Computed values

Compound & System & Theory & Remark & Energy above the monoclinic bulk (space group P21/c), with H2O referenced to the free molecule at 0 K [meV per cation] \\
\hline
a free-standing (111) film of 5 cation layers cut from monoclinic (P21/c) HfO2 & with 4 H2O taken up on each face per 49 Å² cell & PBEsol on r²SCAN+rVV10 geometries & not checked against measurements & -72.3 \\